Simulation summary

interstitial-type H defect near the boundary of non-crystalline HfO₂ on non-crystalline SiO₂, on the a-HfO₂ side, 5.5 Å from interface 2, bonds: 1 O at charge +2, 3 Hf at charge -1 / HISS (remark: one site in one model; shallow levels aren't counted; a charge may be bound only by the small cell) / most stable defect charge state with the Fermi energy at the amorphous HfO₂ valence-band edge: 2 e / charge state of lowest formation energy at the conduction band minimum of amorphous HfO₂: -1 e